| crystal | symmetry | system | method | remark | result |
|---|---|---|---|---|---|
| As3 Pb1 Pd4(101) surface | Imm2 | - | the study of adsorption in HSE06+D4 (starting from r2SCAN's structures) | on one of two sides that nearly tie | E$_{ads}$(H) from HSE06+D4 -0.19 eV; ΔΔE_ads(H − CO) with the D4-corrected HSE06 hybrid functional 0.58 eV |
| V1 W3 | Fm$\bar{3}$m | - | GGA-PBEsol | - | magnetization M 0.00 Bohr magnetons per atom |
| Ti2 Zr1(21$\bar{3}$1) surface | P6/mmm | - | r²SCAN | - | work function Φ 3.40 eV |
| C2 Ga1 Nb4 Zn1 | P$\bar{6}$m2 | - | r²SCAN | - | E$_{form}$ -0.52 eV/atom |
| Al2 Cu3 Sc1 | P6$_{3}$/mmc | - | r²SCAN | - | Fermi velocity (RMS average) 6.89 10⁵ m/s; intraband plasma frequency for a-axis polarisation 5.46 eV; unscreened plasma frequency along b 5.46 eV; ω$_{p}$,c 2.75 eV |
| Bi1 Nb1 O6 Ti1 | Pna2$_{1}$ | - | r2SCAN+rVV10 | - | K$_{0}$ 156 GPa |
| Co9 Ga4 Nd1(103) surface | I4/mcm | - | r²SCAN | - | γ$_{surf}$ 1.80 J/m² |
| Zn15CrHf16O48 | P1 | - | r²SCAN | the magnetic order is undecided | maximum local magnetic moment 3.01 μB; μ$_{0M}$ 0.05 T; energy advantage of parallel spin alignment over the best alternative arrangement 0.0 meV per magnetic atom |
| RuIn32As7P24 | P1 | (101) surface | r2SCAN+rVV10 | - | γ$_{surf}$ 0.77 J/m² |
| K2MgSnTe4 | I-42m | - | HSE06 | - | magnetization M 0.00 Bohr magnetons per atom |
| Fe1 Nd3 O6 | Cmc2$_{1}$ | - | r2SCAN+U | - | ρ 6.46 g/cc; energy above the lowest-energy combination of other phases 9 meV per atom |
| Ge2 Mn1 Se4 | P$\bar{1}$ | - | r2SCAN+rVV10 | - | K$_{0}$ 30 GPa |